DFT results

Within OFR2, AlGaAsSb [R3m] is found to have a volume per atom of 25.7 Å3/atom. Within LDA, ThNBr [P4/nmm] (remark: doubtful: it relaxed to a cell whose proportions differ from the given one's by over 8%; without LO-TO splitting) is found to have a highest phonon wavenumber at q = 0 (without LO–TO splitting) of 559 cm-1. Within HSE06, rhombohedral K1 S2 Sc1 [R-3m, #166] is found to have an enthalpy of formation of -1.94 eV per atom. orthorhombic Ga1 In1 Sb2 [Pmm2, #25] was studied in PBEsol, where its lattice constant a equals 5.626 Å, its b-axis length equals 5.652 Å, its c lattice constant equals 3.138 Å, its ρ_calc equals 7.123 g/cm3 and its average nearest-neighbor distance equals 2.943 Å. Within HSE06, cubic Ba2 Ir1 Ni1 O6 [Fm-3m, #225] (+3% biaxial strain parallel to (001), zero out-of-plane strain) is found to have a maximum atom-resolved spin moment of 1.797 μ_B. Within PBEsol, orthorhombic Ge1 Pb1 [Pmma, #51] (remark: doubtful: it relaxed to a cell whose proportions differ from the given one's by over 8%) is found to have a DOS near EF (about ±0.2 eV) of 0.372 states/eV per atom and an average Fermi velocity of 7.444 10⁵ m/s. Within HISS, trigonal B1 Sc2 [P-3m1, #164] is found to have a DOS near EF (about ±0.2 eV) of 0.534 states/eV per atom and an average Fermi velocity of 3.599 10⁵ m/s. Within r²SCAN, orthorhombic Rh1 V1 [Cmmm, #65] is found to have a DOS near EF (about ±0.2 eV) of 0.596 states/eV per atom and an average Fermi velocity of 3.102 10⁵ m/s.